Computed values

1. CaYNi2As2 (calcium yttrium nickel arsenide) [P-3m1, no. 164]: r2SCAN Vzz(Ca) -0.83 ×10²¹ V/m², η of the EFG at Ca 0.00, Ca quadrupolar coupling constant CQ (absolute value) 0.818 MHz, highest-frequency Ca NQR line 0.175 MHz, Vzz(Y) -1.29 ×10²¹ V/m², η of the EFG at Y 0.00
2. Ca2MgIn3 intermetallic [Fmmm, no. 69]: r2SCAN volume-normalised absorption cross-section of a small spherical particle in water over 400–700 nm 20 μm²/μm³, volume-normalised absorption cross-section of a small spherical particle in water over 700–1350 nm 4.2 μm²/μm³
3. AgMoF6 [P-1]: r2SCAN+U B/G ratio 2.92, speed of longitudinal sound waves 2.17 km s⁻¹, transverse acoustic velocity 1.05 km s⁻¹, average elastic wave velocity vm 1.18 km s⁻¹, Debye temperature (ΘD) 141 K, theoretical minimum κL 0.38 W/(m K)
4. Na2UHfN4 (sodium uranium hafnium nitride) [P2/m, no. 10]: r2SCAN computed Eg^dir (with SOC) 1.17 eV